Calculated properties

TASK gives a Si vacancy with added H near the interface of HfO2/SiO2 on Si0.75Ge0.25(001) strained to Si (d = 3.1 Å into Si0.75Ge0.25, measured from interface 1 (SiO2 on the upper (001) face of Si0.75Ge0.25)) (remark: one site in one model; shallow levels aren't counted; a charge that is stable in HSE06 wasn't tried in r2SCAN) a stable charge across the gap of Si0.75Ge0.25 of -4 e.